First-principles data

Pd₅Au₂O₈ (space group C2/m) by r2SCAN → volume per atom 13.3 Å³ per atom
K₃SrTe (space group P4/nmm) by r2SCAN → shear modulus G 4 GPa, elastic modulus (E) 11 GPa
SrLaAsS (space group F-43m) by r2SCAN → E_f -2.08 eV atom⁻¹
Sc₃As₂Te (space group P6₃/mmc) by r2SCAN → E_f -1.58 eV atom⁻¹
Ag2MgSiSe4 (space group I-4), donors: 10, acceptors: 10, bias: 0.3 by HSE06 with spin-orbit coupling → calculated offset of the lowest direct gap above the band gap 0.05 eV, n-side electron DOS mass 0.21 m0
MgZrOsSn (space group F-43m), (110) surface by r2SCAN → surface energy γ 1.58 J/m2
LaCo₄Sn₃Sb₉ (space group R3) by r2SCAN+rVV10 → magnetization M 0.00 μ_B/atom
Cu₆Zn₆Ge (space group I4/mmm), (110) surface by r2SCAN → work function Φ 4.72 eV
TiV₂O₇ (space group C2) by r2SCAN+U → volume per atom 12.0 Å³ per atom
KHf₂SbS₆ (space group P-31m), temperature: 600, bands: hse06, doping: 21 by Boltzmann transport at a constant relaxation time (r2SCAN's bands fitted to HSE06's, with spin-orbit coupling) → CRTA Seebeck coefficient α at a p-type doping level of 10²¹ cm⁻³ and 600 K 107 uV/K, conductivity effective mass m*_c at 600 K for a hole concentration of 10²¹ cm⁻³ 1.22 m0, Fermi surface complexity factor at a hole concentration of 10²¹ cm⁻³ and 600 K 2.0, (S²σ)_max for hole doping (CRTA, τ = 10 fs, T = 600 K) 35.2 μW/(cm K²), maximum p-type power factor along the best axis at 600 K (τ = 10 fs) 52.6 μW/(cm K²), p-type power factor anisotropy at 600 K (best-axis peak over worst-axis value at the same doping) 83.6
Be₂GeO₄ (space group I-42m) by r2SCAN → calculated band-gap energy 4.99 eV
NaInTe₂ (space group R-3m) by r2SCAN → E_f -0.71 eV atom⁻¹
Y₂GeSe (space group R-3m) by r2SCAN → mass per unit volume 5.45 g/cc, energy above the lowest-energy combination of other phases 17 meV per atom, E_coh 5.29 eV atom⁻¹, electronic DOS g(E_F) 0.13 per eV per atom
SOF2 (space group P21/c), (011) surface by r2SCAN+rVV10 → surface energy γ 0.15 J/m2
Th(CN₂)₂ (space group Fddd) by HSE06 → calculated band-gap energy 4.48 eV
MgZr₂N₃ (space group Immm), spin-orbit: if heavy by r2SCAN → lowest principal value of ρ_e-ph at 300 K from r2SCAN with any correction for spin-orbit interaction 19.11 μΩ-cm, resistivity anisotropy ρ_max/ρ_min (r2SCAN, with any spin-orbit correction) 1.53, r2SCAN Ziman electron-phonon resistivity at 77 K, SOC-corrected where applicable 1.45 μΩ-cm, temperature coefficient of resistivity (TCR) due to electron-phonon scattering at 300 K 0.460 % per K, electron transport relaxation time τ_tr at 300 K (Drude model, r2SCAN, incl. any SOC correction) 8.8 fs, plasma frequency (r2SCAN, with any SOC correction) 5.06 eV